DFT results

Formula  Symmetry  System  Theory  Remark  Surface energy [J/m²]
Pt2ZrSi2(100) slab  P4/nmm  5.8 Å film  r²SCAN  -  1.9
Au3Pd2La2(001) slab  C2/m  13.4 Å film  SOGGA  -  1.4
orthorhombic nickel monogermanide(001) slab  -  5.7 Å film  r²SCAN  -  1.5
SnPb2STe2(11-20) slab  P3m1  4.4 Å film  r²SCAN  -  0.2
SnCd2Pb2Se5(11-20) slab  R-3m  6.3 Å film  r²SCAN  -  0.4
Nb6Ta2Ti(001) slab  C2/m  15.1 Å film  r²SCAN  -  2.7
InGa3P3As  R3m  (11-20) surface, 7.9 Å film  PBEsol  -  0.7
Sc4Pt3Ga  R-3m  (11-20) surface, 11.6 Å film  r2SCAN+SOC  doubtful: it includes the strain energy of another functional's geometry  1.2